## rhombohedral alumina (R-3c), (01-12) cleavage through a layer of substitutional Si on Al sites, corundum-type structure, 2.05 Si per nm² or 1 per 2 primitive cells of the plane, neutral cell, cut between atomic planes 1.35 Å apart, with O outermost on both sides
r²SCAN results
remark: not checked against measurements; may depend on the slab's thickness
change in the relaxed work of separation per Si atom (its segregation energy from the crystal to the new surface, negative if it embrittles): -2.81 eV
relative change in the relaxed work of separation (from the pure crystal's): -23.5 %
relaxed work of separation (both faces together): 3.01 J/m²